Computed values

Within DFT-PBEsol, MnNi2Al (space group Fm-3m) (-3% [001] uniaxial strain) is found to have a theoretical density of 7.123 g cm⁻³, an average nearest-neighbor distance ⟨d_NN⟩ of 2.472 Å, a distance from aluminum to the closest atom in its first coordination shell of 2.472 Å, a largest Al–ligand distance in the first coordination shell of 2.472 Å and an average Poisson strain of 1.410 %. InAlP2 (space group P3m1) (constrained to the InAlAs2 lattice) was studied in DFT-PBEsol, where its bulk modulus equals 45 GPa.